Simulation summary

Compound; Symmetry; Theory; Maximum Pockels coefficient r_max [pm/V]; Maximum n³r [pm/V]; Maximum electro-optic figure of merit n³r/ε (ε along the field) [pm/V]
MgInGaTe4; I-4, #82; r²SCAN and r²SCAN+rVV10; 6.26; 135; 13.0